DFT results

gaseous Ru(dmbd)(CO)2, name: dicarbonyl(2,3-dimethylbutadiene)ruthenium by binary-encounter-Bethe (BEB) theory on Hartree-Fock orbitals with an ωB97M-V threshold (remark: not checked against measurements; Hartree-Fock's electronic state may differ from DFT's) => electron-impact ionisation rate coefficient for Maxwellian electrons at kT = 2 eV 8e-16 m³/s, electron-impact ionisation rate coefficient for Maxwellian electrons at kT = 3 eV 5.3e-15 m³/s, electron-impact ionisation rate coefficient for Maxwellian electrons at kT = 5 eV 3.1e-14 m³/s, electron-impact ionisation rate coefficient for Maxwellian electrons at kT = 10 eV 1.6e-13 m³/s
monoclinic Hf0.5Zr0.5O2 (P21/c) alloyed with Ti at 6.25% of the metal sites, -2% biaxial strain relative to the polar phase's (111) plane, lowest-energy orientation for this phase, one Hf15Zr15Ti2O64 SQS cell by HSE06 on r2SCAN+rVV10 geometries (remark: not checked against measurements; the monoclinic phase is strongly distorted) => relative energy (polar Pca2_1 film = 0) -38.0 meV per formula unit
N-doped tetragonal (P42/nmc) Hf0.5Zr0.5O2 with N on 6.25% of anion sites and charge-compensating O vacancies on 3.12% of O sites, relaxed lattice parameters and positions (zero stress), one Hf16Zr16O58N4 SQS, no configurational averaging by HSE06 (remark: the same calculation in r2SCAN+rVV10 missed its lab check; the tetragonal cell is distorted, and is tetragonal only on average; the cell is held, and may deform if free) => mean strain-clamped static permittivity, electronic plus ionic 38.1, lowest principal static dielectric constant at constant strain 22.3, middle principal static relative permittivity at fixed strain 44.3, maximum principal static dielectric constant, strain-clamped 47.6
adatom of S on free-standing monolayer MoS2 (2H) under 2% biaxial compression by HSE06 (remark: such values missed their lab check) => ε(−/0) − Ev 2.62 eV, Ec − ε(−/0) -0.12 eV, ε(0/-1) vs. vacuum -3.66 eV
B-niobium pentoxide (space group No. 15), substitutional In impurity at the Nb site by HSE06 => In–O nearest-neighbour bond length for charge 0 2.01 Å, displacement of In from the lattice site in charge state 0 0.26 Å, In–O nearest-neighbour bond length for charge -1 2.08 Å, displacement of In from the lattice site in charge state -1 0.16 Å, In–O nearest-neighbour bond length for charge -2 2.05 Å, displacement of In from the lattice site in charge state -2 0.09 Å
gaseous AgCl(CO)⁺, doublet, cation of: carbonylchlorosilver by ωB97X-D3(BJ) => energy of zero-point vibrations 0.212 eV, minimum harmonic frequency ω_min 37 cm^-1, highest harmonic frequency 2349 cm^-1
electron-attachment-induced fragmentation of vapor-phase SiFCl into SiF⁻ and neutral Cl by PBE0-D3(BJ)//ωB97X-D3(BJ) (remark: not checked against measurements) => minimum energy thermochemically required for the reaction at 0 K 3.65 eV
hydroxylated α-quartz SiO2(0001) (9.7 geminal silanols/nm²), etch step (*O)2SiF2 + H2(g) → (*O)SiHF2 + *OH (H2 breaking the Si-O back bond), simulation cell of 1.44 nm² by r2SCAN+rVV10 => Si-H distance at the transition state (a bond that the reaction forms) 1.66 Å, O-H distance at the transition state (a bond that the reaction forms) 1.26 Å, scissile H–H bond length in the transition-state geometry 1.00 Å, scissile Si–O bond length in the transition structure 1.82 Å, lower limit of the transition-state imaginary vibrational frequency 1205 cm^-1